Computed values

Experimentally, unstrained TiN (B1, Fm-3m) has a Debye temperature of 636 K (calorimetric, computed per mole of metal atoms, not per mole of all atoms, low-temperature specific heat). Experimentally, unstrained TiN (Fm-3m) has a Poisson's ratio of 0.23 (298 K), a longitudinal speed of sound of 9.4 km/s (Brillouin scattering) and a transverse speed of sound of 5.72 km/s (Brillouin scattering). Experimentally, unstrained TiN (cubic, Fm-3m) has a C44 of 163 GPa. With GGA-PBE, we obtain for TiN in Fm3̄m, no. 225 (constrained to the VN lattice) an elastic constant C44 of 183.5 GPa, a Poisson's ratio (Hill average) of 0.253, a longitudinal speed of sound in a polycrystal of 11.10 km/s, a transverse speed of sound in a polycrystal of 6.381 km/s and an elastic Debye temperature of 1025 K. With PBE+D3(BJ), we obtain for Hg₆S₅Se in P4̄m2, no. 115 (remark: doubtful) an elastic constant C44 of 19.57 GPa, a Poisson's ratio (Hill average) of 0.397, a longitudinal speed of sound in a polycrystal of 3.086 km/s, a transverse speed of sound in a polycrystal of 1.274 km/s and an elastic Debye temperature of 143.6 K. With MACE-MPA-0 (machine-learned potential), we obtain for CuFe₅Se₆ in R3̄, no. 148 an elastic constant C44 of 27.72 GPa, a Poisson's ratio (Hill average) of 0.272, a longitudinal speed of sound in a polycrystal of 3.686 km/s, a transverse speed of sound in a polycrystal of 2.064 km/s and an elastic Debye temperature of 270.4 K. With GGA-PBEsol, we obtain for Sn₄PbSe₅ in I4/mmm, no. 139 an elastic constant C44 of 17.14 GPa, a Poisson's ratio (Hill average) of 0.266, a longitudinal speed of sound in a polycrystal of 3.811 km/s, a transverse speed of sound in a polycrystal of 2.151 km/s and an elastic Debye temperature of 238.3 K. Calculations on Ca₂NH in P3̄m1, no. 164 with SevenNet-0+D3(BJ) (machine-learned potential) yield an elastic constant C44 of 19.71 GPa. Calculations on NbTaC₂ in P6̄m2, no. 187 with PET-OMat-S (machine-learned potential) yield an elastic constant C44 of 59.74 GPa. Calculations on Na₆AsBi in P6̄m2, no. 187 with SevenNet-0 (machine-learned potential) yield an elastic constant C44 of 6.45 GPa, a Poisson's ratio (Hill average) of 0.346, a longitudinal speed of sound in a polycrystal of 2.868 km/s, a transverse speed of sound in a polycrystal of 1.390 km/s and an elastic Debye temperature of 151.6 K. With MACE-MPA-0 (machine-learned potential), we obtain for PbHfSrBaO₆ in P4₂/mmc, no. 131 an elastic constant C44 of 66.42 GPa.